Computed values

Within r2SCAN, one N atom captured by the Ru monovacancy in RuTi in Pm-3m (nitrogen with 1 Ru and 4 Ti in its coordination shell) (remark: rough, from a coarse k-mesh) is found to have a relaxation volume of 0.0 Å³.
Within r2SCAN, migration of the B interstitial in NbC in Fm-3m (rate-limiting transition state for 3D diffusion, B adjacent to 2 C) (remark: rough, from a coarse k-mesh) is found to have a relaxation volume of 10.9 Å³.
Ta at a substitutional site paired with a vacancy in Au (minimum-energy geometry along the jump path) was studied in RPBE (remark: the same calculation in PBEsol missed its lab check), where its relaxation volume equals -7.7 Å³.
A substitutional Be impurity at the Ga site paired with a substitutional Ge impurity at the Ga site in beta-Ga2O3 in C2/m (most stable configuration of each charge state) was studied in DD-r2SCAN (remark: not checked against measurements), where its relaxation volume (charge 0) equals -8.5 Å³, its slope of the formation energy with tensile biaxial strain in the (001) plane (charge 0) equals 128 meV/% and its slope of the formation energy with tensile strain under uniaxial stress along [100] (charge 0) equals 10 meV/%.
Mo at a substitutional site in Nb was studied in RPBE (remark: the same calculation in PBEsol missed its lab check), where its relaxation volume equals -2.9 Å³, its slope of the formation energy with tensile biaxial strain in the (110) plane equals 15 meV/% and its slope of the formation energy with tensile strain under uniaxial stress along [100] equals 9 meV/%.
A substitutional Mg impurity at the Ga site paired with a substitutional O impurity at the As site in GaAs (most stable configuration of each charge state) was studied in r2SCAN, where its relaxation volume (charge 0) equals -10.5 Å³, its slope of the formation energy with tensile biaxial strain in the (001) plane (charge 0, minimum over orientations) equals 41 meV/%, its slope of the formation energy with tensile biaxial strain in the (001) plane (charge 0, maximum over orientations) equals 82 meV/%, its slope of the formation energy with tensile strain under uniaxial stress along [110] (charge 0, minimum over orientations) equals -7 meV/% and its slope of the formation energy with tensile strain under uniaxial stress along [110] (charge 0, maximum over orientations) equals 73 meV/%.
Se at a substitutional site paired with a Ni interstitial defect in Si (most stable configuration of each charge state) was studied in DD-r2SCAN, where its relaxation volume (charge +2, Fermi level at the valence band top) equals 10.7 Å³, its relaxation volume (charge +2, Fermi level at the conduction band bottom) equals 5.3 Å³, its slope of the formation energy with tensile biaxial strain in the (001) plane (charge +2, Fermi level at the valence band top, minimum over orientations) equals -95 meV/%, its slope of the formation energy with tensile biaxial strain in the (001) plane (charge +2, Fermi level at the valence band top, maximum over orientations) equals -62 meV/%, its slope of the formation energy with tensile strain under uniaxial stress along [110] (charge +2, Fermi level at the valence band top, minimum over orientations) equals -56 meV/% and its slope of the formation energy with tensile strain under uniaxial stress along [110] (charge +2, Fermi level at the valence band top, maximum over orientations) equals -19 meV/%.
Mg on Hf's site next to Y on Hf's site in monoclinic HfO2 in P21/c (in its lowest form at each charge) was studied in r2SCAN (remark: not checked against measurements), where its relaxation volume (charge 0) equals 6.9 Å³.
One He atom captured by the Al monovacancy in NiAl in Pm-3m (7 Al and 7 Ni around He, with one Ni hop giving V_Ni + Ni_Al) was studied in r2SCAN (remark: rough, from a coarse k-mesh), where its relaxation volume equals -2.2 Å³.
Within DD-r2SCAN, a substitutional O impurity at the C site paired with a Si vacancy in 3C-SiC (most stable configuration of each charge state) (remark: not checked against measurements) is found to have a relaxation volume (charge +1, Fermi level at the valence band top) of 0.2 Å³, a relaxation volume (charge +1, Fermi level at the conduction band bottom) of -0.1 Å³, a slope of the formation energy with tensile biaxial strain in the (001) plane (charge +1, Fermi level at the valence band top, minimum over orientations) of -18 meV/%, a slope of the formation energy with tensile biaxial strain in the (001) plane (charge +1, Fermi level at the valence band top, maximum over orientations) of 3 meV/%, a slope of the formation energy with tensile strain under uniaxial stress along [110] (charge +1, Fermi level at the valence band top, minimum over orientations) of -35 meV/% and a slope of the formation energy with tensile strain under uniaxial stress along [110] (charge +1, Fermi level at the valence band top, maximum over orientations) of 39 meV/%.
Within HSE06, Cd on Ga's site next to a vacancy of N in wurtzite GaN in P63mc (in its lowest form at each charge) (remark: not checked against measurements) is found to have a relaxation volume (charge 0) of 3.0 Å³, a slope of the formation energy with tensile biaxial strain in the (001) plane (charge 0) of -38 meV/%, a slope of the formation energy with tensile strain under uniaxial stress along [100] (charge 0, minimum over orientations) of -32 meV/% and a slope of the formation energy with tensile strain under uniaxial stress along [100] (charge 0, maximum over orientations) of -3 meV/%.
A substitutional Ga impurity at the In site paired with an O vacancy in bixbyite In2O3 (most stable configuration of each charge state) was studied in r2SCAN (remark: not checked against measurements), where its relaxation volume (charge +2, Fermi level at the valence band top) equals -4.7 Å³, its relaxation volume (charge +2, Fermi level at the conduction band bottom) equals 6.1 Å³, its slope of the formation energy with tensile biaxial strain in the (001) plane (charge +2, Fermi level at the valence band top, minimum over orientations) equals 47 meV/%, its slope of the formation energy with tensile biaxial strain in the (001) plane (charge +2, Fermi level at the valence band top, maximum over orientations) equals 52 meV/%, its slope of the formation energy with tensile strain under uniaxial stress along [110] (charge +2, Fermi level at the valence band top, minimum over orientations) equals -5 meV/% and its slope of the formation energy with tensile strain under uniaxial stress along [110] (charge +2, Fermi level at the valence band top, maximum over orientations) equals 40 meV/%.
Within HSE06, Mg on Hf's site next to Sc on Hf's site in HfZrO4 in Pc (an ordered alloy, in its lowest form at each charge) (remark: the pair may not be bound; not checked against measurements) is found to have a relaxation volume (charge -3, Fermi level at the valence band top) of 4.3 Å³, a relaxation volume (charge -3, Fermi level at the conduction band bottom) of -0.9 Å³, a slope of the formation energy with tensile biaxial strain in the (001) plane (charge -3, Fermi level at the valence band top) of -42 meV/% and a slope of the formation energy with tensile strain under uniaxial stress along [100] (charge -3, Fermi level at the valence band top) of 46 meV/%.
A substitutional O impurity at the N site paired with a substitutional S impurity at the N site in c-BN (most stable configuration of each charge state) was studied in r2SCAN (remark: not checked against measurements), where its relaxation volume (charge 0) equals 13.2 Å³, its slope of the formation energy with tensile biaxial strain in the (001) plane (charge 0, minimum over orientations) equals -611 meV/%, its slope of the formation energy with tensile biaxial strain in the (001) plane (charge 0, maximum over orientations) equals -306 meV/%, its slope of the formation energy with tensile strain under uniaxial stress along [110] (charge 0, minimum over orientations) equals -450 meV/% and its slope of the formation energy with tensile strain under uniaxial stress along [110] (charge 0, maximum over orientations) equals -140 meV/%.
Within DD-r2SCAN, a substitutional Si impurity at the B site paired with a substitutional Si impurity at the B site in cubic BAs (most stable configuration of each charge state) (remark: the pair may not be bound; not checked against measurements) is found to have a relaxation volume (charge +1, Fermi level at the valence band top) of 26.9 Å³, a relaxation volume (charge +1, Fermi level at the conduction band bottom) of 25.9 Å³, a slope of the formation energy with tensile biaxial strain in the (001) plane (charge +1, Fermi level at the valence band top, minimum over orientations) of -393 meV/%, a slope of the formation energy with tensile biaxial strain in the (001) plane (charge +1, Fermi level at the valence band top, maximum over orientations) of -339 meV/%, a slope of the formation energy with tensile strain under uniaxial stress along [110] (charge +1, Fermi level at the valence band top, minimum over orientations) of -201 meV/% and a slope of the formation energy with tensile strain under uniaxial stress along [110] (charge +1, Fermi level at the valence band top, maximum over orientations) of -133 meV/%.
A substitutional Al impurity at the Zn site paired with a substitutional Na impurity at the Zn site in zinc-blende ZnS (most stable configuration of each charge state) was studied in r2SCAN (remark: not checked against measurements), where its relaxation volume (charge 0) equals 12.6 Å³, its slope of the formation energy with tensile biaxial strain in the (001) plane (charge 0, minimum over orientations) equals -58 meV/%, its slope of the formation energy with tensile biaxial strain in the (001) plane (charge 0, maximum over orientations) equals -46 meV/%, its slope of the formation energy with tensile strain under uniaxial stress along [110] (charge 0, minimum over orientations) equals -34 meV/% and its slope of the formation energy with tensile strain under uniaxial stress along [110] (charge 0, maximum over orientations) equals -22 meV/%.